DFT results

| Crystal | Symmetry | Theory | Result |
|---|---|---|---|
| cubic Y<sub>4</sub>Ir<sub>7</sub>Ge<sub>6</sub> | Im-3m | DFT (r2SCAN) | D(E<sub>F</sub>) with spin-orbit interaction 0.33 per eV per atom |
| cubic Pd<sub>2</sub>AgSb | Fm-3m | DFT (r2SCAN) | plasma frequency 6.31 eV; root-mean-square Fermi velocity 7.19 ×10⁵ m/s; λ × ρ<sub>0</sub> 10.3 ×10⁻¹⁶ Ω m² |